With GGA-PBEsol, we obtain for KP(100) (P2_12_12_1) (12.0 Å film) an ionization energy of 2.50 eV.
Calculations on a (110) slab of perite (BiPbO2Cl) (15.3 Å film) with r²SCAN yield an ionization energy of 5.56 eV.
With HISS, we obtain for an ultrathin sheet of V2MgO2F8 (C2/m) (2 layers) an ionization energy of 11.97 eV.
Calculations on Cu2SrSe2(11-20) (P-3m1) (4.1 Å film) with HISS yield an ionization energy of 4.69 eV.
With r²SCAN, we obtain for Zn4HgS3Te2(11-20) (R3m) (4.1 Å film) an ionization energy of 5.93 eV.
Calculations on the (100) surface of MgPb4Se5 (C2/m) (12.2 Å film) with GGA-PBEsol yield an ionization energy of 4.38 eV.
In the lab, CdTe (phase not stated) shows an ionisation energy of 5.78 eV (p-type, quoted as hole affinity). With HISS+SOC, we obtain for CdTe(010) (Pbca) (4.6 Å film) an ionization energy of 6.18 eV.
With GGA-PBEsol, we obtain for SnSi2Ge3(110) (C2/m) (7.9 Å film, hydrogen-capped) an ionization energy of 4.50 eV.
As measured, CuI (F-43m) has an ionisation energy of 6 eV (photoemission threshold). With HISS+SOC, we obtain for an ultrathin sheet of CuI (P-3m1) (2 layers) an ionization energy of 5.67 eV.
With LDA, we obtain for SnSe3(100) (P2_1/m) (11.1 Å film) an ionization energy of 4.93 eV.
With r2SCAN+D4, we obtain for Al2InNP2(100) (Imm2) (9.4 Å film) an ionization energy of 5.71 eV.
Calculations on the (100) surface of BaCaCdAs2 (Cmc21) (6.6 Å film) with HISS yield an ionization energy of 4.13 eV.
Calculations on AuCsSe3(001) (C2/c) (14.1 Å film) with GGA-PBEsol yield an ionization energy of 4.77 eV.
Calculations on HgCd3S3Se(010) (Cm) (8.4 Å film) with r²SCAN yield an ionization energy of 6.17 eV.
With HSE12s+SOC, we obtain for the (100) surface of Cu2HfS3 (P21/m) (18.1 Å film) an ionization energy of 5.68 eV.
Calculations on CdBa2Sb2(100) (Cmc2_1) (9.7 Å film) with HSEsol yield an ionization energy of 3.83 eV.
Calculations on NbAlO4(010) (P2_12_12) (9.9 Å film) with r²SCAN yield an ionization energy of 6.82 eV.
With GGA-PBEsol, we obtain for HgCdSe2(010) (Cm) (10.8 Å film) an ionization energy of 5.43 eV.
Calculations on CuYOSe(100) (P4/nmm) (3.8 Å film) with r²SCAN yield an ionization energy of 4.15 eV.
With r²SCAN, we obtain for CdBeSe2(110) (I-42d) (8.0 Å film) an ionization energy of 6.21 eV.
Calculations on SrRbSb(100) (P4/nmm) (14.0 Å film) with r²SCAN yield an ionization energy of 3.30 eV.
With r²SCAN, we obtain for RuSbAs(110) (P2_1/c) (12.4 Å film) an ionization energy of 4.76 eV.
With HSE, we obtain for CuGeAsS(11-20) (R3m) (3.8 Å film) an ionization energy of 5.77 eV.
With HSE06+D3(BJ), we obtain for an ultrathin sheet of GaSF (P3m1) (1 layer) (remark: doubtful) an ionization energy of 7.77 eV.
With TASK, we obtain for a sheet of InGa2Te2Se (Cm) (2 layers) an ionization energy of 5.22 eV.
Calculations on Au2RbPSe4(001) (I222) (13.1 Å film) with r²SCAN yield an ionization energy of 5.43 eV.
With HSE, we obtain for a (010) film of TiSiO4 (about 9 Å thick (on the ordered crystal's own axes)) an ionization energy of 8.93 eV.
Calculations on an ultrathin sheet of Mo3W2S6Se4 (Cm) (1 layer) with EV93 yield an ionization energy of 5.16 eV.
Calculations on an ultrathin sheet of HfS2 with MGGAC yield an ionization energy of 7.18 eV.
Calculations on TiZrO4(001) (P2_1) (5.1 Å film) with HSE yield an ionization energy of 5.54 eV.
Calculations on neutral Bi_{Te} (3-fold site) in a sheet of Bi2Sb2Se3Te3 (20-atom cell) with r²SCAN (remark: doubtful) yield an ionization energy of 5.04 eV.
Calculations on CrCs4Te4(110) (I-42m) (15.9 Å film) with GGA-PBEsol yield an ionization energy of 3.42 eV.